crystal & space group & method & remark & largest atom-resolved magnetic moment [μ_B] & magnetisation μ$_{0M}$ [T] & abs(P(E$_{F}$)) [%] & E(lowest non-FM order) − E(FM) [meV per magnetic atom] \\
\hline
monoclinic Ca2 O5 Ru1 & C2/c & r²SCAN & the magnetic order is undecided & 0.98 & 0.23 & 100 & 3 \\
orthorhombic Li3 Mn1 N2 & Ibam & r²SCAN & - & 2.91 & 0.21 & 37 & -115 \\